Calculated properties

With RPBE ΔSCF on r2SCAN+rVV10 geometries, we obtain for a surface Si atom (bonded to 3 Co and Si, and to Ni of the adsorbate; 0.1 Å above the adsorbate-free surface's top heavy atom) beside intact adsorbed NiCp2 on Si-terminated bare CoSi$_2$(111) surface (outermost trilayer Si-Co-Si) (coverage = 0.91/nm2) (remark: its lab check passed, but had no case like this; partly dissociated, with a bond stretched by over 18%) a core-level Si 2p3/2 binding energy (from the Fermi level, calibrated to one measured line) of 99.00 eV and a core-level Si 2p3/2 binding-energy shift (relative to the substrate's own line) of -0.50 eV.